First-principles data

Q: What does HSE06+D3(BJ) give for CrMnS₄ (space group P6̄m2) (SL with (m, n) = (1, 1))?
A: The largest local magnetic moment (spin contribution) is 3.016 μB.

Task: estimate the PBEsol result for FeNbZr (space group Pmmn) (SL with (m, n) = (2, 2)).
Answer: V/N 16.3 Å³ per atom

Task: estimate the PBEsol result for CaSrGe₂N₂ (space group P2₁/m) (SL with (m, n) = (2, 2)).
Answer: density of states N(E) averaged over approximately E_F ± 0.4 eV 0.186 states/eV per atom, polycrystalline shear modulus in the Voigt-Reuss-Hill approximation 47.73 GPa, E_VRH 119.4 GPa, Voigt-Reuss-Hill Poisson ratio ν_VRH 0.251, polycrystalline P-wave velocity 5.381 km s⁻¹ and polycrystalline transverse sound velocity 3.102 km s⁻¹

Q: What does PBEsol give for PbBa₈GeP₂ (space group P4/mmm) (SL with (m, n) = (2, 2))?
A: The formation energy per atom is -0.67 eV atom⁻¹.

Task: estimate the PBEsol result for RuCo₃NbTa (space group P2/m) (SL with (m, n) = (1, 1)) (remark: doubtful).
Answer: net spin moment 0.04 μ_B/atom

Task: estimate the PBEsol result for MnV₂Zr (space group P4/mmm).
Answer: formation energy per atom -0.01 eV atom⁻¹

Task: estimate the PET-MAD-S 1.6 (machine-learned potential) result for YCu3P2 (space group P-3m1).
Answer: C11 202.2 GPa, C12 84.84 GPa, C13 75.02 GPa, C33 153.1 GPa and C44 26.82 GPa

Task: estimate the r2SCAN+SOC result for Au₂SrBaP₂ (space group I4̄m2) (SL with (m, n) = (1, 1)).
Answer: density of states N(E) averaged over approximately E_F ± 0.4 eV 0.216 states/eV per atom

Task: estimate the EV93 result for CdMgRbCsSb₂ (space group Pmm2) (SL with (m, n) = (1, 1)).
Answer: computed E_gap 0.50 eV

Q: What does PET-OMAD-S (machine-learned potential) give for Au₂Li₂SeS (space group Amm2) (SL with (m, n) = (1, 1))?
A: The formation energy per atom is -0.60 eV atom⁻¹.

Q: What does r2SCAN give for ZrPdPtSiGe (space group C222) (2 + 2 superlattice)?
A: The reflectance R at λ = 589 nm is 49.01 %, the refractive index at a wavelength of 589 nm is 2.925, the extinction coefficient k at 589 nm is 2.746, the refractive index at a wavelength of 193 nm is 1.851 and the extinction coefficient k at 193 nm is 2.069.

Task: estimate the r2SCAN+D4 result for K₂BrCl (space group P4/mmm) (SL with (m, n) = (1, 1)).
Answer: static dielectric constant 5.0

Task: estimate the HSE06 result for Sc₂CdO (space group R3̄m).
Answer: formation energy per atom -1.61 eV atom⁻¹

Q: What does OFR2 give for IrCu₃ (space group P6₃/mmc)?
A: The density of states N(E) averaged over approximately E_F ± 0.4 eV is 0.913 states/eV per atom.

Task: estimate the r2SCAN result for ZnSiO₃ (space group R3c).
Answer: ρ 5.598 g/cm³, average nearest-neighbour interatomic distance 1.820 Å, lattice parameter a 4.852 Å, length of lattice vector c 12.35 Å and mean bond length at the Si site for 6-fold coordination 1.804 Å
Measurements on ZnSiO3 (ilmenite, R-3) find a density of 5.253 g/cm³ (X-ray density, powder X-ray diffraction).

Q: What does TM give for an ultrathin sheet of SnNi₂Te₂ (double layer, interlayer rotation 180°, Te at the Sn top site)?
A: The density of states N(E) averaged over approximately E_F ± 0.2 eV is 0.607 states/eV per atom.

Task: estimate the r2SCAN+D3(BJ) result for NbTe₂ (space group P6̄m2).
Answer: lattice parameter a 3.688 Å, length of lattice vector c 27.14 Å, ρ 7.232 g/cm³, average nearest-neighbour interatomic distance 2.794 Å and mean bond length at the Nb site for 6-fold coordination 2.796 Å
As measured, NbTe2 (hexagonal) has a density of 7.6 g/cm³ (298 K).

Task: estimate the PET-OMAD-S (machine-learned potential) result for AgBi (space group Pmma).
Answer: V/N 23.9 Å³ per atom

Q: What does LDA give for GeSe₂ (space group I4̄2d) (remark: doubtful: it relaxed to a cell whose proportions differ from the given one's by over 8%)?
A: The V/N is 25.2 Å³ per atom.

Q: What does MACE-MPA-0 (machine-learned potential) give for Pt2AgIn (space group P4/mmm)?
A: The polycrystalline shear modulus in the Voigt-Reuss-Hill approximation is 41.82 GPa, the E_VRH is 114.1 GPa, the C11 is 183.5 GPa, the C12 is 108.5 GPa, the C13 is 128.5 GPa and the C33 is 165.9 GPa.

Q: What does HSE06 give for GaInAg₂O₄ (space group P2/m) (SL with (m, n) = (1, 1))?
A: The hole effective mass m_h* harmonically averaged over directions is 0.714 m₀.

Task: estimate the PBEsol result for W₂FeMnP₄ (space group P3̄m1) (SL with (m, n) = (1, 1)).
Answer: ρ 9.590 g/cm³, average nearest-neighbour interatomic distance 2.314 Å, lattice parameter a 3.230 Å, length of lattice vector c 11.54 Å, mean bond length at the Fe site for 6-fold coordination 2.231 Å and mean bond length at the Mn site for 6-fold coordination 2.304 Å

Task: estimate the HSEsol result for an ultrathin sheet of MgCaSbI (2L, θ = 180°, I atop I).
Answer: valence band maximum below the vacuum level 5.62 eV

Q: What does PBEsol give for ZnPtO₂ (space group R3̄m)?
A: The V/N is 11.3 Å³ per atom.